r2SCAN meta-GGA run on hexagonal Ti5AuSb3 in P6_3/mcm, hexagonal finished: Ti-3d N(EF) per eV per Ti atom = 0.65, Au-5d N(EF) per eV per Au atom = 0.098, Sb-5s N(EF) per eV per Sb atom = 0.006, Sb-5p N(EF) per eV per Sb atom = 0.059
r2SCAN meta-GGA run on monoclinic Mo3Rh6Pt in P2_1/m, monoclinic finished: mean atoms-in-molecules (AIM) basin volume for Mo = 12.9 Å^3, mean atoms-in-molecules (AIM) basin volume for Rh = 14.6 Å^3, mean atoms-in-molecules (AIM) basin volume for Pt = 16.3 Å^3